First-principles data

elementary step SiH₂Cl₂* → SiHCl₂* + H* on the Ni/Si-terminated NiSi(111) surface precovered by 1.3 iPr-amd nm⁻², 1.54 nm² cell, iPr-amd: N,N'-diisopropylacetamidinate / r2SCAN+rVV10//rev-vdW-DF2 (remark: not checked against measurements) / reaction energy E_rxn, non-interacting separate adsorbates -1.30 eV
amorphous SnO2, reaction Sn-O + H2O → Sn-OH + H-O of one molecule with one Sn-O bond, at one 1.93 Å bond picked for a low transition state, with the attacked Sn bonded to 5 O, and the leaving O to 2 Sn at an angle of 128° to the bond, at the transition state / r2SCAN+rVV10 (remark: a learned potential made the glass; the attacked bond doesn't fully break) / net charge on the attacked Sn by Bader partitioning 2.58 e / partial charge (Bader) on the leaving O -1.27 e / QTAIM charge of the molecule's O atom -1.34 e / net Bader charge on the transferring H 0.64 e
zinc-blende GaP in F-43m, N on P's site next to a vacancy of Ga, charge -2, spin 1/2, about C1 symmetry, nucleus: P with 4 Ga at 2.36 to 2.41 Å, 7.45 Å from the atom with the most spin / r2SCAN on HSE06 geometries (remark: the isotropic part lacks core polarization) / isotropic ³¹P hyperfine coupling constant 39.7 MHz / anisotropic part of the ³¹P hyperfine tensor, (A∥ − a_iso)/2 13.3 MHz
cubic GaAs, migration of the Fe_{Ga}–V_{Ga} pair, path: the lowest for long-range travel, charge -3 / r2SCAN (remark: this method missed its lab check) / energy barrier to migration with the cell volume changed hydrostatically by -1.5% 1.910 eV / energy barrier to migration with the cell volume changed hydrostatically by +1.5% 1.915 eV / migration energy at -2% biaxial strain in the (001) plane for the most favorable orientation 1.803 eV / migration energy at +2% biaxial strain in the (001) plane for the most favorable orientation 1.813 eV / E_m under [110] uniaxial stress at -1% strain (most favourable orientation) 1.887 eV / E_m under [110] uniaxial stress at +1% strain (most favourable orientation) 1.878 eV
wurtzite GaN, tungsten at an interstitial site (Wᵢ), charge +1, spin 1/2, about Cs symmetry, nucleus: Ga with 4 N at 1.88 to 1.96 Å, 3.51 Å from the atom with the most spin / DD-PBE0 on HSE06 geometries (remark: the isotropic part lacks core polarization) / gallium-69 contact hyperfine constant 58.9 MHz / anisotropic part (A∥ − a_iso)/2 of the ⁶⁹Ga hyperfine interaction 2.84 MHz
tetragonal (P42/nmc) HfO2 with Al on 12.5% of the cation sites and W on 6.25% of the cation sites, stress-free, one quasi-random Hf26Al4W2O64 cell / r2SCAN+rVV10 (remark: not checked against measurements; the tetragonal cell is distorted, and is tetragonal only on average) / polycrystalline bulk modulus in the Hill approximation 189 GPa / polycrystalline shear modulus in the Hill approximation 65 GPa
m-HfO₂, copper dopant on a hafnium site (Cu_{Hf}), charge -2, 1 unpaired electron, Cu relaxed off the site, no free-carrier scattering, 1e20 defects/cm³, averaged over directions / PBEsol (partly with r2SCAN force constants) + T-matrix and Boltzmann transport (remark: the same calculation in r2SCAN missed its lab check on dopants that give free carriers; leaves out scattering by the defect's spin or reorientation; the host's anharmonic force constants fit less well than usual) / κ_L (300 K, defect mass perturbation only) 12.5 W m⁻¹ K⁻¹
reaction H2* → 2 H* on Al-terminated Al3Ti(110) precovered with 21.4 H per nm², 1.4 nm² cell / harmonic transition-state theory on r2SCAN+rVV10//rev-vdW-DF2 (remark: the same calculation in rev-vdW-DF2 missed its lab check on clean surfaces' barriers; the barrier may be too high, as the path starts above the reactants' lowest state; the layer rearranges into a higher form than its reference, and a lower one may exist; DFT didn't follow the whole path) / log10 of the forward rate constant in s⁻¹ at 200 °C -4.1 / log10 of the forward rate constant in s⁻¹ at 300 °C -1.6 / log10 of the forward rate constant in s⁻¹ at 400 °C 0.2 / log10 of the reactive uptake coefficient at 300 °C, excluding site blocking by the layer -14.0
cubic InP in F4̄3m, nitrogen dopant on a phosphorus site paired with a silicon dopant on an indium site (N_{P}–Si_{In}), charge +1, C3v symmetry, local vibrational mode: the 6th highest of 6, 2-fold degenerate, in a phonon gap / r2SCAN (remark: its lab check passed, but had no case like this) / harmonic wavenumber 209 cm⁻¹ / harmonic wavenumber for ²⁸Si → ³⁰Si isotopic substitution at the Si atom of the defect 207 cm⁻¹ / harmonic wavenumber after ¹⁴N → ¹⁵N isotopic substitution at the defect N atom 209 cm⁻¹
Al3 Sc1 in Pm3̄m, L12 structure, in compression along [110], other stresses relaxed / r2SCAN / strain energy at 0.8% compressive strain 0.7 meV per atom / strain energy at 2% compressive strain 4.5 meV per atom / strain energy at 4% compressive strain 18.8 meV per atom / strain energy at 6% compressive strain 45.0 meV per atom / strain energy at 8% compressive strain 85.8 meV per atom / strain energy at 10% compressive strain 143.6 meV per atom
amorphous In-Ga oxide (In:Ga = 3:1), In atom (bonded to 5 O and 1 H; to 7 O without the defect; 2.28 Å from the defect) at an O vacancy holding one H (charge +1; as H on metal; the missing O was bonded to 4 In; nearest metals In at 1.9 Å, In at 2.3 Å, In at 2.6 Å, In at 2.8 Å and In at 3.3 Å) / r2SCAN (remark: such values missed their lab check, which had only other elements; a learned potential made the glass) / nuclear quadrupole interaction constant C_Q(¹¹⁵In) -127 MHz / electric field gradient asymmetry parameter 0.87
amorphous In-Ga-Zn oxide (In:Ga:Zn = 1:2:1), O atom (bonded to 2 In, 1 Ga and 1 Zn; to 1 In, 1 Ga and 1 Zn without the defect; 3.73 Å from the defect) at interstitial H (charge -1; as a hydroxyl; nearest metals In at 2.5 Å, Zn at 2.6 Å, In at 2.7 Å, In at 2.7 Å and Zn at 2.8 Å) / HSE06 on r2SCAN geometries (remark: such values missed their lab check; a learned potential made the glass; it may ionize in a larger cell; metals trap two of the electrons, and in HSE06 such forms are almost never as stable as charge +1; includes a lasting rearrangement of the glass) / oxygen-17 quadrupolar coupling C_Q 3.70 MHz